bixbyite In₂O₃ (Ia-3), pair made of a N dopant on an O site and a Zn dopant on an In site, charge +1, spin 1/2, on the In site with 6 O at a mean 2.19 Å, about C1 symmetry, nucleus: In with 5 O at 2.12 to 2.24 Å and 1 N at 2.29 Å, 2.29 Å from the atom with the most spin; hybrid DFT (HSE06) (remark: the isotropic part lacks core polarization); A(¹¹⁵In) principal value (smallest in magnitude): -99.1 MHz; indium-115 hyperfine tensor eigenvalue with the second-largest absolute value: -107 MHz; ¹¹⁵In hyperfine A-tensor eigenvalue with the largest absolute value: -110 MHz